Simulation summary

When C8H20S2Si2 (P-1) is calculated with r2SCAN+rVV10, the electron effective mass is 4.10 m_0.

We ran r2SCAN+rVV10 on OsAgNa2Cl8 (P2/m) and found that its electron effective mass is 5.30 m_0.

We ran r2SCAN+rVV10 on C28H34N4O2 (P-1) and found that its electron effective mass is 7.10 m_0.

When NiMgF5 (C2/c) is calculated with r2SCAN+U, the electron effective mass is 3.60 m_0.

When NpLa2Li3S6 (C2/m) is calculated with r2SCAN, the electron effective mass is 0.59 m_0.

When Ta2O5 (C2/m) is calculated with r2SCAN, the electron effective mass is 0.82 m_0.

When Tl6O2Se (P31m) is calculated with r2SCAN+rVV10, the electron effective mass is 0.36 m_0.

We ran r2SCAN+rVV10 on Rb3Bi3NpS8 (R-3m) and found that its electron effective mass is 13.00 m_0.